Calculated properties

Formula; Symmetry; System; Functional; Remark; Theoretical shear strength at the first true-stress peak [GPa]
Pt2Si; I4/mmm; in shear on (010) along [100], other stresses relaxed; DFT (PBEsol); "the same calculation in r2SCAN missed its lab check; the crystal gives way abruptly"; 6.49